iridium silicide IrSi (#62), Ir vacancy (VIr) by GGA-PBEsol (remark: the same calculation in r2SCAN missed its lab check on diffusion in compounds; the perfect crystal would probably distort at 0 K; a lower path may exist; the crystal distorts easily, so it may depend on the cell; may not be converged with the cell's size) => sum of defect formation energy and migration barrier along a, stoichiometric crystal at 300 °C 4.61 eV, Q_b (formation plus migration), stoichiometric composition at 300 °C 4.81 eV, activation energy for diffusion along c (formation + migration), stoichiometric crystal at 300 °C 4.81 eV
rhodium silicide Rh2Si (#62), V_Rh-V_Si divacancy by GGA-PBEsol (remark: the same calculation in r2SCAN missed its lab check on diffusion in compounds; a lower path may exist) => activation energy for diffusion along c (formation + migration), stoichiometric crystal at 300 °C 4.41 eV
nickel silicide NiSi2 (#225), V_Ni-V_Si divacancy by RPBE (remark: the same calculation in r2SCAN missed its lab check on diffusion in compounds; which defect holds an off-stoichiometry is unsure) => Q (formation plus migration), stoichiometric crystal at 300 °C 2.68 eV